{"compound": "gas-phase DEA reaction MoFCl + e⁻ → MoCl + F⁻", "method": "B2GP-PLYP-D3(BJ)//ωB97X-D3(BJ)", "remark": "not checked against measurements", "thermodynamic threshold energy at 0 K [eV]": 1.75}
{"compound": "AlN", "system": "platinum at the aluminum position, charge -3, atom: Al with 4 N at 1.88 to 1.99 Å and 1 Pt at 2.45 Å, 2.4 Å from the defect", "method": "HSE06 ΔSCF on r2SCAN geometries", "remark": "such values missed their lab check, which had only other elements", "Al 2p core-level shift relative to the perfect crystal [eV]": -1.75}